Simulation summary

Formula, Symmetry, System, Functional, Remark, Conduction band minimum below the vacuum level [eV], experimental value
chalcopyrite copper gallium sulfide, -, "(110) surface plane, film 5.6 angstroms in thickness", PBEsol+D3, -, 4.54, -
Sn2GeSSe5, Cm, "two-dimensional crystal, 3-layer", PBEsol+D3(BJ), doubtful, 5.43, -
chalcopyrite CuBS2, -, "(110) surface plane, film 7.1 angstroms in thickness", PBE, -, 3.89, -
Ga6P3Sb2As, C2, "(100) surface plane, film 6.1 angstroms in thickness", PBE, -, 4.57, -
LiBSe2, P3m1, "(11-20) surface plane, film 7.0 angstroms in thickness", HSE06@PBE, -, 3.00, -
9R-ZnS, R3m, "(11-20) surface, 5.6 Å film", LDA, -, 3.67, "ZnS (cubic, F-43m): electron affinity = 3.9 eV (298 K)"
monoclinic HfO2, P21/c, "(010) surface, 10.3 Å film", PBE, -, 1.61, HfO2 (phase not stated): electron affinity = 2.5 eV
magnesium germanium nitride, P3m1, "(11-20) surface plane, film 8.0 angstroms in thickness", HSE06@PBE, -, 3.83, -
ScGe2SbS5, P3m1, "sheet, 1 layer", rVV10, doubtful, 5.71, -
high-pressure rhombohedral KO3Cl, -, "(11-20) surface plane, film 8.6 angstroms in thickness", HSE06@PBE, -, 0.79, -
Ga2O3, -, "(0001) film, about 9 Å thick", PBEsol, -, 4.07, -
ordered Mg0.5Zn0.5O, P3m1, "(11-20) surface plane, film 6.6 angstroms in thickness", PBEsol, -, 3.77, -
ordered Hf0.5Zr0.5O2, Pmmn, "(010) surface plane, film 3.5 angstroms in thickness", PBE0@PBE, -, 1.30, -
barium sulfide, -, "(110)-oriented slab, ~11 Å thick, outermost Ba replaced by Sr", PBE, -, 2.44, -
TiSnSe4, Imma, "(110) surface, 10.4 Å film", PBE, -, 5.20, -
Cd2HgSTe2, Imm2, "(010) surface plane, film 8.9 angstroms in thickness", PBEsol+D3(BJ), -, 4.59, -
ordered GaP0.5As0.5, Pmn2_1, "(100) surface plane, film 5.9 angstroms in thickness", PBE, -, 4.76, -
cubic boron arsenide, -, "(110) surface plane, film 16.9 angstroms in thickness", LAK, -, 4.61, -
ordered In0.75Ga0.25Te, Pm, "two-dimensional crystal, 3-layer", LDA, doubtful, 4.43, -
K2PdO2, Immm, "(010) surface plane, film 10.5 angstroms in thickness", LDA, -, 2.21, -
CuGaSSe, P3m1, "(11-20) surface, 5.8 Å film", PBEsol, -, 4.55, -
4H-germanium, P6_3/mmc, "(0001) surface plane, 13.3 Å film with H-terminated surfaces", rSCAN, -, 4.23, -
hexagonal zinc metatitanate, -, "(0001) surface plane, film 4.7 angstroms in thickness", PBE, -, 3.17, -
α-cadmium sulfate, -, "(100) surface plane, film 9.9 angstroms in thickness", r²SCAN+D4, -, 4.60, -